{"formula": "orthorhombic GeO8SnTi2(010) slab", "sg": "Immm, #71", "case": "9.8 Å thin film", "xc": "DFT (LDA)", "electron affinity [eV]": 6.82}
{"formula": "α-GeTe", "sg": "R3m", "case": "(11-20) surface, 10.6 Å film", "xc": "HSEsol", "calculated smallest direct gap [eV]": 1.032}
{"formula": "triclinic HfS2Se2Sn", "sg": "P1, #1", "xc": "TPSS", "remark": "doubtful: it includes the strain energy of another functional's geometry", "energy of formation [eV/atom]": -0.80}
{"formula": "GePbS2", "case": "2D form", "xc": "hybrid DFT (HSE06)", "remark": "doubtful: it includes the strain energy of another functional's geometry", "energy of mixing from PbS and GeS as such sheets [meV/atom]": 38.02}
{"formula": "rhombohedral Sb", "sg": "R-3m", "case": "(0001) surface, 18.4 Å film", "xc": "DFT (PBEsol)", "mean distance to the nearest neighbour [Å]": 2.915, "distance between the film's outermost nuclei [Å]": 16.31, "shortest distance between two atoms [Å]": 2.913}
{"formula": "monoclinic hafnium zirconium titanium nitride Hf3ZrTi2N6", "sg": "Pm, #6", "xc": "DFT (PBE)", "remark": "doubtful: it includes the strain energy of another functional's geometry", "energy of mixing from HfTiN2 and HfZrN2 in the P2/m structure [meV/atom]": 10.06}
{"formula": "triclinic Se5Te", "sg": "P1, #1", "case": "neutral Se-on-Te antisite defect, 30-atom simulation cell, Te-rich chemical potentials", "xc": "DFT (PBE)", "defect formation energy [eV]": 0.05}
{"formula": "Pb3C2Ge", "sg": "P3m1", "xc": "PET-OMAD-S (machine-learned potential)", "volume [Å³/atom]": 22.2}
{"formula": "copper", "case": "neutral Cu interstitial, supercell size: 27 atoms, reference: pure elements", "xc": "DFT (PBEsol)", "remark": "doubtful", "defect formation energy [eV]": 5.36}
{"formula": "rhombohedral indium gallium sulfide InGaS2", "sg": "R3m, #160", "case": "2D form, 1 monolayer", "xc": "PBEsol+D3", "calculated smallest direct gap [eV]": 2.259}
{"formula": "Ga2AlP2As", "sg": "P3m1", "case": "neutral As vacancy, 24-atom cell", "xc": "LAK", "net spin moment of the cell [μB]": 1, "largest spin moment on one atom [μB]": 0.162}
{"formula": "Hf2S3Se3Zr", "case": "2D form", "xc": "DFT (r2SCAN)", "ionization energy [eV]": 6.06}